DFT results

Task: estimate the r²SCAN result for La<sub>3</sub>Ag<sub>9</sub>Al<sub>2</sub> (Immm, orthorhombic).
Answer: width of the photon-energy range with hyperbolic dispersion 0.00 eV and absorptive part ε<sub>2</sub> of the interband dielectric function averaged from 800 to 2500 nm 49

Task: estimate the r²SCAN result for Ba<sub>2</sub>AuAl<sub>2</sub> (C2/c, monoclinic).
Answer: width of the photon-energy range with hyperbolic dispersion 0.00 eV and absorptive part ε<sub>2</sub> of the interband dielectric function averaged from 800 to 2500 nm 26

Task: estimate the r²SCAN result for YFe<sub>3</sub>Ge<sub>2</sub> (P6<sub>3</sub>/mmc, hexagonal).
Answer: width of the photon-energy range with hyperbolic dispersion 0.00 eV and absorptive part ε<sub>2</sub> of the interband dielectric function averaged from 800 to 2500 nm 33

Task: estimate the r²SCAN result for Sr<sub>3</sub>Mg<sub>2</sub>In<sub>9</sub> (Immm, orthorhombic).
Answer: width of the photon-energy range with hyperbolic dispersion 0.00 eV and absorptive part ε<sub>2</sub> of the interband dielectric function averaged from 800 to 2500 nm 33

Task: estimate the r²SCAN result for Sr<sub>2</sub>Mg<sub>2</sub>Al<sub>15</sub> (R-3m, rhombohedral).
Answer: width of the photon-energy range with hyperbolic dispersion 0.00 eV and absorptive part ε<sub>2</sub> of the interband dielectric function averaged from 800 to 2500 nm 81

Task: estimate the r²SCAN result for BaAu<sub>3</sub>Sn (P4/nmm, tetragonal).
Answer: width of the photon-energy range with hyperbolic dispersion 0.00 eV and absorptive part ε<sub>2</sub> of the interband dielectric function averaged from 800 to 2500 nm 23

Q: What does r²SCAN give for Mg<sub>8</sub>AuGa<sub>2</sub> (C2/m, monoclinic)?
A: The width of the photon-energy range with hyperbolic dispersion is 0.00 eV and the absorptive part ε<sub>2</sub> of the interband dielectric function averaged from 800 to 2500 nm is 49.

Task: estimate the r2SCAN+rVV10 result for PtBi<sub>2</sub>Se (R-3m, rhombohedral).
Answer: width of the photon-energy range with hyperbolic dispersion 0.00 eV and absorptive part ε<sub>2</sub> of the interband dielectric function averaged from 800 to 2500 nm 38

Task: estimate the r²SCAN result for Mg<sub>3</sub>ZrCu<sub>4</sub> (R-3m, rhombohedral).
Answer: width of the photon-energy range with hyperbolic dispersion 0.00 eV and absorptive part ε<sub>2</sub> of the interband dielectric function averaged from 800 to 2500 nm 47

Q: What does r²SCAN give for Y5Al2As (I4/mcm)?
A: The width of the photon-energy range with hyperbolic dispersion is 0.00 eV and the absorptive part ε<sub>2</sub> of the interband dielectric function averaged from 800 to 2500 nm is 29.

Task: estimate the r²SCAN result for Sc<sub>4</sub>RhCu<sub>2</sub>Al (R-3m, rhombohedral).
Answer: width of the photon-energy range with hyperbolic dispersion 0.00 eV and absorptive part ε<sub>2</sub> of the interband dielectric function averaged from 800 to 2500 nm 34

Task: estimate the r²SCAN result for YNi<sub>4</sub>ZnGa<sub>2</sub> (R-3m, rhombohedral).
Answer: width of the photon-energy range with hyperbolic dispersion 0.00 eV and absorptive part ε<sub>2</sub> of the interband dielectric function averaged from 800 to 2500 nm 43

Q: What does r²SCAN give for Pd<sub>3</sub>PtIn<sub>4</sub> (R3, rhombohedral)?
A: The width of the photon-energy range with hyperbolic dispersion is 0.00 eV and the absorptive part ε<sub>2</sub> of the interband dielectric function averaged from 800 to 2500 nm is 36.

Task: estimate the r²SCAN result for Ba<sub>3</sub>Ag<sub>4</sub>In<sub>2</sub> (C2/m, monoclinic).
Answer: width of the photon-energy range with hyperbolic dispersion 0.00 eV and absorptive part ε<sub>2</sub> of the interband dielectric function averaged from 800 to 2500 nm 36

Task: estimate the r²SCAN result for La4PtAg3 (P4/mmm).
Answer: width of the photon-energy range with hyperbolic dispersion 0.00 eV and absorptive part ε<sub>2</sub> of the interband dielectric function averaged from 800 to 2500 nm 23

Task: estimate the r²SCAN result for Ba<sub>3</sub>Ag<sub>2</sub>Zn<sub>9</sub> (Immm, orthorhombic).
Answer: width of the photon-energy range with hyperbolic dispersion 0.00 eV and absorptive part ε<sub>2</sub> of the interband dielectric function averaged from 800 to 2500 nm 35